DFT results

zincblende InP, Fe on the In site, defect conc. 1E20/cm3, q = -1, 4 unpaired e⁻, excl. free-carrier scattering / r²SCAN + T-matrix and Boltzmann transport (remark: this method missed its lab check on dopants that give free carriers; the defect's scattering is probably a little low; leaves out scattering by the defect's spin or reorientation) / κ_lat at 300 K with boundary scattering (L = 20 nm): 4.07 W m⁻¹ K⁻¹ / κ_lat at 300 K with boundary scattering (L = 100 nm): 9.61 W m⁻¹ K⁻¹ / κ_lat at 300 K with boundary scattering (L = 1000 nm): 21.1 W m⁻¹ K⁻¹
ZnInGaO₄ (space group No. 160), Nb on the Ga site, orientationally averaged, ordered configuration, +2 charge state, without scattering by free carriers / r²SCAN + T-matrix and Boltzmann transport (remark: this method missed its lab check on dopants that give free carriers; the defect's scattering is probably a little low; the real, disordered material conducts heat much less well) / threshold defect concentration (10% decrease in lattice thermal conductivity κ_lat, 300 K): 9e+19 per cm³
SiH₂I₂/NiSi(010) (Ni/Si-terminated, axis convention b < a < c) / r²SCAN+rVV10//rev-vdW-DF2 (remark: the same calculation in rev-vdW-DF2 missed its lab check; some starts fell apart, so it may be short-lived) / E_ads (negative if bound): -1.48 eV / formation energy relative to HI(g), SiH₄(g) and H₂(g): -2.89 eV
gaseous RhHCl, name: chlorohydridorhodium / CCSD(T)//ωB97X-D3(BJ) (remark: not checked against measurements) / vertical ionization energy: 9.33 eV / adiabatic ionization potential with rearrangement of the cation: 8.08 eV / vertical first electron affinity: 1.69 eV / EA (adiabatic): 2.20 eV
reaction Ta((CH3)3CN)(N(CH3)2)3* + H* → Ta((CH3)3CN)(N(CH3)2)2* + HN(CH3)2* on Si-terminated TaSi2(10-12) / harmonic transition-state theory on r²SCAN+rVV10//rev-vdW-DF2 (remark: the same calculation in rev-vdW-DF2 missed its lab check on barriers; the saddle is only one stage's, and another may be higher; DFT didn't follow the whole path) / log10(kf/s⁻¹) at 200 °C, per site at unit coverages: -1.6 / log10(kf/s⁻¹) at 300 °C, per site at unit coverages: 1.1 / log10(kf/s⁻¹) at 400 °C, per site at unit coverages: 3.0 / log10 kb (s⁻¹ per site, unit coverages) at 300 °C: -9.1
sinoite (Si₂N₂O), N-on-O antisite defect adjacent to an O-on-N antisite defect, charge -2, atom: Si with 3 N at 1.80 to 1.81 Å, 1 O at 2.27 Å and 1 Si at 2.39 Å, 1.3 Å from the defect / HSE06 ΔSCF on r²SCAN geometries (remark: such values missed their lab check; the frozen core may make Si's shifts 10 to 20% too large) / binding-energy shift of the Si 2p photoemission peak from its position in the defect-free material: -2.19 eV
β-Si₃N₄(0001) (6.0 NH₂/nm², 6.0 NH/nm²), Br atom (no bond to the surface; accepting 4 H bonds from N) of reacted HBr (split into Br (with no bond to the surface) and H (on N)), surface coverage 0.67 nm⁻² / r²SCAN+rVV10 (remark: other products may be lower) / shortest H···acceptor distance among hydrogen bonds accepted from N: 2.08 Å / height along the surface normal, measured from the adsorbate-free slab's topmost heavy atom: 2.0 Å
amorphous indium gallium zinc oxide with an atomic ratio of In:Ga:Zn = 3:1:2, Ga atom (neighbours O at 1.80, 1.87 and 1.88 Å; H at 1.67 Å; nearest metal Zn at 3.04 Å; 1.67 Å from the defect) at an O vacancy holding one H (charge 0; as H on metal; the missing O was bonded to 3 In and 1 Ga; nearest metals In at 2.0 Å, Ga at 2.1 Å, In at 2.2 Å, In at 2.3 Å and Zn at 3.2 Å) / HSE06 on r²SCAN geometries (remark: a learned potential made the glass; it may ionize in a larger cell; this form is never the stable one in HSE06) / s-projected atomic spin population (PAW sphere): 0.011 electrons / α minus β p-electron population in the atom's PAW sphere: 0.023 electrons / atomic d spin population ρd within the PAW radius: 0.006 electrons
freestanding 1T-PtS₂ monolayer with one Ni adatom / hybrid DFT (HSE06) (remark: the same atoms are lower as another defect; a hybrid suits the metal reservoir poorly; not checked against measurements) / formation enthalpy of the neutral defect with respect to fcc Ni: 1.53 eV
gas-phase reaction e + ZrF₂Cl₂ → ZrF₂Cl + Cl⁺ + 2e / ωB97M-V//ωB97X-D3(BJ) (remark: not checked against measurements) / thermodynamic threshold energy at 0 K: 17.98 eV
gaseous MoH(CO)⁻, anion of: carbonylhydridomolybdenum / ωB97M-V//ωB97X-D3(BJ) (remark: a ground state's spin is unsure) / spin multiplicity of the lowest electronic state: 5
Y,Sc-codoped polar orthorhombic (Pca2_1) HfO₂ with Y on 3.12% and Sc on 3.12% of the cation sites and compensating vacancies on 1.56% of the O sites, no applied stress, Hf₃₀YScO₆₃ quasirandom supercell (one configuration), homogeneous reversal via polar-spacer layer interchange / r²SCAN+rVV10 (remark: another path to the same state is lower) / transition-state volume per cation: 35.46 Å³ / calculated bandgap energy (at the transition state): 4.2 eV
Al₃Ir (space group No. 194), random vacancies on the Al sublattice, Al-site fraction 8%, overall site fraction 6.2/100 / r²SCAN on PBEsol geometries (remark: the perfect host distorts too) / g(EF), electronic density of states per atom at the Fermi level: 0.18 states/(eV atom)
BH₂* → BH* + H* on Ir(111) / non-spin-polarized r²SCAN+rVV10//rev-vdW-DF2 in VASP (remark: the same calculation in rev-vdW-DF2 missed its lab check; these minima needn't be the lowest) / forward reaction barrier relative to the local minimum directly before the TS: 0.030 eV / reverse barrier from the local minimum just after the transition state: 0.444 eV
gas-phase dissociation InH2Me → InH2 + CH3 / r²SCAN-D4//ωB97X-D3(BJ) (remark: not checked against measurements) / bond cleavage energy at 0 K: 2.46 eV
free-standing (001) slab of monoclinic (P21/c) HfO₂ with 6 cation layers, 2×1 cell, bare, doped with 1 Si for Hf per 53 Å² cell, dopants in the second cation layer / one-shot HSE06 on r²SCAN+rVV10 orbitals and geometries (remark: not checked against measurements) / reaction energy for Si doping from alpha-cristobalite, expelling monoclinic-phase HfO₂: 1.298 eV per Si